Q: What does r2SCAN+SOC give for a La-for-Ca substitution (18-fold site) in Zn7Pt4Ca3 [P-1] (1 in 6) (remark: doubtful: it includes the strain energy of another functional's geometry)?
A: The substitution energy is -0.78 eV.

Q: What does PET-OMat-S (machine-learned potential) give for a Ba-for-Eu substitution in Fe2EuSi2 [I4/mmm] (1 in 5)?
A: The substitution energy is 1.70 eV.

Q: What does r²SCAN give for a Bi-for-W substitution in delta-WN [P-6m2] (1 in 18)?
A: The substitution energy is 3.38 eV.

Task: estimate the GGA-PBEsol result for an In-for-Au substitution (8-fold site) in Au6Mg [P4/mmm] (1 in 24).
Answer: substitution energy -0.77 eV

Task: estimate the SevenNet-0 (machine-learned potential) result for a Zr-for-Ta substitution in GaCrTaC [P-6m2] (1 in 8).
Answer: substitution energy -0.11 eV

Task: estimate the GGA-PBEsol result for a Na-for-Sr substitution in AlRuSr2O6 [Fm-3m] (1 in 8) (remark: not the ground state; doubtful).
Answer: substitution energy 3.63 eV

Q: What does vdW-DF-C09 give for a Pd-for-Nb substitution in NbS [P-3m1] (1 in 18) (remark: doubtful: it includes the strain energy of another functional's geometry)?
A: The substitution energy is 1.44 eV.

Q: What does r2SCAN+D3(BJ) give for a H-for-O substitution (6-fold site) in Nb4BaO6 [P4/mmm] (1 in 24)?
A: The substitution energy is 4.29 eV.

Task: estimate the GGA-PBEsol result for Sc substituting for Zr (site 2 of 3) in Zr2S3 [R-3] (1 in 16).
Answer: substitution energy -0.58 eV

Task: estimate the r²SCAN result for a Fe-for-Ni substitution in NiTa3 [Pm-3n] (1 in 8).
Answer: substitution energy 0.43 eV

Task: estimate the HSE result for a Zn-for-As substitution (next to 6 Zr) in Zr3HfSb2As2 [P3m1] (1 in 8).
Answer: substitution energy 3.00 eV

Task: estimate the LDA result for Zn substituting for Mg (site 1 of 2) in Mg3Sc9O2 [P-3m1] (1 in 6) (remark: doubtful: it includes the strain energy of another functional's geometry).
Answer: substitution energy -0.69 eV

Q: What does HSE give for a Mg-for-In substitution in InRhIrTi [I-4m2] (1 in 8)?
A: The substitution energy is -0.19 eV.

Task: estimate the HSE result for Zn substituting for Cu in Cu2Al3 [P-3m1] (1 in 12).
Answer: substitution energy 1.18 eV

Task: estimate the BEEF-vdW result for a Zr-for-Al substitution in Al12W [Im-3] (1 in 24).
Answer: substitution energy 0.00 eV

Q: What does r2SCAN+SOC give for a Sr-for-Y substitution in InPdPtY [P6_3mc] (1 in 8) (remark: doubtful: it includes the strain energy of another functional's geometry)?
A: The substitution energy is 1.33 eV.

Q: What does HSE give for a La-for-Y substitution (next to 3 N) in Y8CN3 [R-3m] (1 in 32) (remark: doubtful: it includes the strain energy of another functional's geometry)?
A: The substitution energy is 0.52 eV.

Task: estimate the GGA-PBEsol result for an Au-for-Zn substitution (site 1 of 2) in Zn6Ag6Sr [C2/m] (1 in 12).
Answer: substitution energy -0.45 eV

Q: What does r²SCAN give for an Al-for-Si substitution (5-fold site) in Cu4AuLa2Si3 [C222] (1 in 9)?
A: The substitution energy is 0.61 eV.

Task: estimate the SCAN+rVV10 result for a Ge-for-In substitution (site 2 of 6) in In6NP3As2 [Pm] (1 in 12) (remark: doubtful: it includes the strain energy of another functional's geometry).
Answer: substitution energy 0.54 eV

Q: What does GGA-PBEsol give for Ge substituting for Ga in TiNbMoGa [P4mm] (1 in 8)?
A: The substitution energy is -0.18 eV.

Q: What does HSE give for a Sn-for-Al substitution (next to 6 Ni) in Al9Cu2Ni2Pt2 [P-3m1] (1 in 27)?
A: The substitution energy is 0.96 eV.

Q: What does r²SCAN give for a Cu-for-Si substitution in thortveitite-type Lu2Si2O7 (1 in 6)?
A: The substitution energy is 10.51 eV.

Task: estimate the GGA-PBEsol result for a Rh-for-Zr substitution in monoclinic ZrO2 [P2_1/c] (1 in 8).
Answer: substitution energy 9.63 eV

Q: What does AM05 give for a Zr-for-Fe substitution (4-fold site) in magnetite (Fe3O4) (1 in 12) (remark: doubtful: it includes the strain energy of another functional's geometry)?
A: The substitution energy is -6.21 eV.

Task: estimate the r²SCAN result for a Pt-for-Rh substitution (site 1 of 3) in Rh5La2B4 [Fmmm] (1 in 15).
Answer: substitution energy 0.15 eV

Q: What does r2SCAN+rVV10 give for Y substituting for Sc (site 2 of 2) in Sc2BiSbTe6 [P1] (1 in 6) (remark: doubtful: it includes the strain energy of another functional's geometry)?
A: The substitution energy is -0.53 eV.

Task: estimate the r²SCAN result for Lu substituting for Ag in chalcopyrite AgAlS2 [I-42d] (1 in 8) (remark: doubtful: it includes the strain energy of another functional's geometry).
Answer: substitution energy 0.62 eV

Task: estimate the SOGGA result for a Ga-for-Sb substitution in Bi2Hf4SbP [P-3m1] (1 in 4) (remark: doubtful: it includes the strain energy of another functional's geometry).
Answer: substitution energy -0.04 eV

Task: estimate the HSE result for a Co-for-Au substitution in GaCr4AuS8 [F-43m] (1 in 4) (remark: not the ground state; doubtful: it includes the strain energy of another functional's geometry).
Answer: substitution energy -1.06 eV

Q: What does r2SCAN+SOC give for an In-for-Mg substitution in Au2Mg2Ca [I4/mmm] (1 in 10) (remark: doubtful: it includes the strain energy of another functional's geometry)?
A: The substitution energy is 0.13 eV.

Q: What does optB88-vdW give for Cd substituting for Sb in Hf2Sb [I4/mmm] (1 in 16) (remark: doubtful: it includes the strain energy of another functional's geometry)?
A: The substitution energy is 0.98 eV.